We ran transition-state theory on r2SCAN+rVV10 on the reaction O-H* + ZrCp(NMe2)3 → O-Zr(C5H5)(NMe2)2* + HNMe2 (ZrCp(NMe2)3 = (cyclopentadienyl)tris(dimethylamido)zirconium) at a full inhibitor layer of butanethiol (bound by BuSH + OH* → C4H9S* + H2O; 3.3 per nm²), less one molecule per cell, on amorphous HfO<sub>2</sub> with 6.7 OH per 100 Å² of surface (1.19 nm² cell, gas at 10 Pa) (remark: not checked against measurements; an unconfirmed saddle; one patch of a glass that a learned potential made; the separated products may be too high; with estimated vibrations) and found that its log10 of the site-normalised net rate (s⁻¹) at 150 °C, parallel reactions not considered is 2.3, its log10 of the site-normalised net rate (s⁻¹) at 250 °C, parallel reactions not considered is 0.9 and its log10 of the site-normalised net rate (s⁻¹) at 350 °C, parallel reactions not considered is 0.0.
We ran transition-state theory on ωB97M-V//r2SCAN+rVV10 on the reaction O-[C5H10F3Si]* + HfCl4 → O-HfCl3* + [C5H10F3Si]Cl at a full inhibitor layer of (dimethylamino)dimethyl(3,3,3-trifluoropropyl)silane (bound by SiMe2(C2H4CF3)(NMe2) + H* → SiC5H10F3* + C2H7N; 2.1 per nm²) on amorphous SiO<sub>2</sub> with 4.1 OH per 100 Å² of surface (1.45 nm² cell, gas at 10 Pa) (remark: not checked against measurements; one patch of a glass that a learned potential made; the slab has a lower form; with estimated vibrations) and found that its log10 of the site-normalised net rate (s⁻¹) at 150 °C, parallel reactions not considered is -13.4, its log10 of the site-normalised net rate (s⁻¹) at 250 °C, parallel reactions not considered is -10.9 and its log10 of the site-normalised net rate (s⁻¹) at 350 °C, parallel reactions not considered is -9.2.
We ran transition-state theory on r2SCAN+rVV10 on the reaction [C6H6N]* + Ru(cymene)(chd) → [C6H6N]Ru(cymene)* + chd (Ru(cymene)(chd) = (1,3-cyclohexadiene)(p-cymene)ruthenium) at a full inhibitor layer of aniline (bound by aniline → C6H6N* + ½ H2; 4.5 per nm²), less one molecule per cell, on clean (100)-oriented TiN surface (1.78 nm² cell, gas at 10 Pa) (remark: not checked against measurements; a spectator ligand has slipped on or left its metal; an unconfirmed saddle; its electronic state is in doubt; with estimated vibrations) and found that its log10 of the site-normalised net rate (s⁻¹) at 150 °C, parallel reactions not considered is -23.3, its log10 of the site-normalised net rate (s⁻¹) at 250 °C, parallel reactions not considered is -19.3 and its log10 of the site-normalised net rate (s⁻¹) at 350 °C, parallel reactions not considered is -16.6.
When the reaction C6H5S* + H2 → PhSH + H* at a full inhibitor layer of benzenethiol (bound by PhSH → C6H5S* + ½ H2; 2.0 per nm²) on bare W(110) (1.48 nm² cell, gas at 10 Pa) is calculated with transition-state theory on rev-vdW-DF2//r2SCAN+rVV10 (remark: r2SCAN+rVV10 missed its lab check on layers' densities and losses; a lower path may exist; the loss may only thin the layer; the products lie above the transition state), the log10 of the site-normalised net rate (s⁻¹) at 150 °C, parallel reactions not considered is -36.7, the log10 of the site-normalised net rate (s⁻¹) at 250 °C, parallel reactions not considered is -26.3, the log10 of the site-normalised net rate (s⁻¹) at 350 °C, parallel reactions not considered is -20.5 and the log10 of the site-normalised net rate (s⁻¹) at 450 °C, parallel reactions not considered is -16.4.